Simulation summary

We ran PBEsol ΔSCF on r²SCAN+rVV10 geometries on a surface Co atom (bonded to 9 Co, and to I of the adsorbate; level with the adsorbate-free surface's top heavy atom; one of 7 alike) beside intact adsorbed HfI4 on clean Co(0001) surface (surface coverage 1.19 nm⁻²) (remark: its lab check passed, but had no case like this; about the mean of a spin-split line) and found that its core-level Co 2p3/2 binding-energy shift (relative to the substrate's own line) is -0.22 eV.